Simulation summary

Q: What does DFT (r2SCAN) give for Hf4PtN2 in Cmcm, no. 63?
A: The density of states at the Fermi energy including spin-orbit interaction is 0.43 per eV per atom and the binding energy per atom relative to free atoms (SOC included) is 7.03 eV per atom.

Task: estimate the r2SCAN+rVV10 result for K2U2HfSe6 in C2/m, no. 12.
Answer: density of states at the Fermi energy including spin-orbit interaction 0.07 per eV per atom

Task: estimate the DFT (r2SCAN) result for YPd2Bi in Pmmn.
Answer: density of states at the Fermi energy including spin-orbit interaction 0.17 per eV per atom

Q: What does DFT (r2SCAN) give for SrAuZn2In in Imm2?
A: The density of states at the Fermi energy including spin-orbit interaction is 0.49 per eV per atom.

Q: What does DFT (r2SCAN) give for Y5Sn11 in Immm?
A: The density of states at the Fermi energy including spin-orbit interaction is 0.41 per eV per atom.

Task: estimate the DFT (r2SCAN) result for La2IrAg in P2_1/m, no. 11.
Answer: density of states at the Fermi energy including spin-orbit interaction 0.63 per eV per atom

Q: What does DFT (r2SCAN) give for La2PtGa8 in P4/mmm?
A: The density of states at the Fermi energy including spin-orbit interaction is 0.35 per eV per atom.

Q: What does DFT (r2SCAN) give for W2Cr3Si in R-3m, no. 166?
A: The density of states at the Fermi energy including spin-orbit interaction is 0.79 per eV per atom and the binding energy per atom relative to free atoms (SOC included) is 5.07 eV per atom.

Task: estimate the DFT (r2SCAN) result for La2Pt2Au3 in C2/m, no. 12.
Answer: density of states at the Fermi energy including spin-orbit interaction 0.41 per eV per atom

Q: What does DFT (r2SCAN) give for Ir4Zn2SnGe in P4/mmm, no. 123?
A: The density of states at the Fermi energy including spin-orbit interaction is 0.31 per eV per atom.

Q: What does DFT (r2SCAN) give for MgIr2Al2 in P4/mbm, no. 127?
A: The density of states at the Fermi energy including spin-orbit interaction is 0.27 per eV per atom and the binding energy per atom relative to free atoms (SOC included) is 5.12 eV per atom.

Q: What does DFT (r2SCAN) give for Ac2CuRuO6 in I4/m?
A: The density of states at the Fermi energy including spin-orbit interaction is 0.18 per eV per atom.